Calculated properties

HgHfCl6 (No. 148), +4.5% uniaxial strain along [0001] by GGA-PBEsol → ΔE vs. the undeformed cell 5.344 meV per atom, uniaxial stress σ (positive in tension) 1.533 GPa
delafossite AgAlO2 (No. 166), +0.8% biaxial strain in the (0001) plane by GGA-PBEsol → ΔE vs. the undeformed cell 1.368 meV per atom, average in-plane stress (σxx + σyy)/2 (tensile > 0) 2.826 GPa
In2Bi2Se5 (No. 164), -4.5% biaxial strain in the (0001) plane by BEEF-vdW → ΔE vs. the undeformed cell 26.29 meV per atom, average in-plane stress (σxx + σyy)/2 (tensile > 0) -3.441 GPa
Ba2CaWO6 (No. 12), +2% uniaxial strain along [001] by PET-OMat-S (machine-learned potential) → ΔE vs. the undeformed cell 2.702 meV per atom, uniaxial stress σ (positive in tension) 2.821 GPa
α-PbO2-type GeO2 (Pbcn), +3.6% shear strain between [001] and [010] by r²SCAN → ΔE vs. the undeformed cell 5.147 meV per atom, shear stress 5.010 GPa
In2Al2NP3 (Amm2), -4.5% biaxial strain in the (001) plane, other dimensions held by MACE-MPA-0+D3(BJ) (machine-learned potential) → ΔE vs. the undeformed cell 52.85 meV per atom, average in-plane stress (σxx + σyy)/2 (tensile > 0) -10.59 GPa
NaRb2TlF6 (No. 148), -0.75% biaxial strain in the (0001) plane by GGA-PBEsol → ΔE vs. the undeformed cell 0.380 meV per atom, average in-plane stress (σxx + σyy)/2 (tensile > 0) -0.476 GPa
Ca3SiO (No. 74), +1% biaxial strain in the (001) plane by r2SCAN+D3(BJ) → ΔE vs. the undeformed cell 1.931 meV per atom, average in-plane stress (σxx + σyy)/2 (tensile > 0) 1.498 GPa